First-principles data

ωB97M-V//r2SCAN+rVV10 run on amorphous SiO₂ film surface with an areal OH density of 4.1/nm², tricarbonyl(cycloheptatriene)molybdenum adsorbed on a full inhibitor layer of bis(dimethylamino)dimethylsilane (bound by SiMe2(NMe2)2 + H* → SiC4H12N* + C2H7N; 2.1 per nm²), less one molecule per cell,, 1.45 nm² supercell (remark: not checked against measurements; one patch of a glass that a learned potential made; the reference layer relaxed to a lower form; the slab has a lower form) finished: molecular adsorption energy (negative if bound) = -0.89 eV